Computed values

Formula & Symmetry & System & Method & Result \\
\hline
Sn$_{3}$HfS$_{3}$Se$_{5}$ & #156 & (0001) biaxial strain, ε = +2% & HLE17 & median energy of the optical transitions 4.424 eV \\
Ba$_{2}$AgSbO$_{6}$ & #87 & uniaxial strain ε = -1.2% along [001] & HLE17 & hole mass (harmonic mean over directions) 2.227 m_e \\
Hf$_{3}$Al & #223 & lattice fixed to that of Nb$_{3}$Al & r2SCAN & bulk modulus 191 GPa \\
La$_{4}$Al$_{3}$InO$_{12}$ & #2 & - & HSE06 & computed band gap 5.80 eV \\